First-principles data

| formula | case | theory | remark | net spin moment (charge state -2) [μB] | length of the Ga atom's shortest bond, to Ga (charge state -2) [Å] | intrinsic atomic orbital (IAO) charge of the Ga atom (charge state -2) [e] |
|---|---|---|---|---|---|---|
| Ga-on-As substitution close to the HfO₂/GaAs(110) heterointerface | at 3.1 Å into GaAs off interface 1, the GaAs (110) upper face bordering HfO₂, with bonds to 4 Ga | DFT-HSE06 | one site in one model | 0.00 | 2.365 | -0.38 |